Computed values

Ni3Si (space group Pm-3m), phosphorus hopping between interstitial positions, on the way P takes a site of Ni and pushes that atom out, at the highest saddle for diffusion in three dimensions, P next to 8 Ni and 4 Si, host Ni displaced off the lattice sites
functional: r2SCAN
shortest P-Ni distance: 2.13 Å
shortest P-Si distance: 2.65 Å
distance of P from the nearest ideal Ni site (a vacated one): 0.23 Å